The 121Sb Mössbauer spectrum of KMgSbTe3 (space group P21/m) was studied in r2SCAN+rVV10, where its isomer shift against InSb (Sb) equals -6.74 mm/s, its quadrupole coupling (Sb) equals 3.44 mm/s, its field gradient Vzz (Sb) equals -7.85 ×10²¹ V/m² and its field gradient's asymmetry (Sb) equals 0.03. Within r²SCAN, the 121Sb Mössbauer spectrum of Au₃GaSb (space group #11) is found to have an isomer shift against InSb (Sb) of -0.82 mm/s, a quadrupole coupling (Sb) of 5.92 mm/s, a field gradient Vzz (Sb) of -13.5 ×10²¹ V/m² and a field gradient's asymmetry (Sb) of 0.59.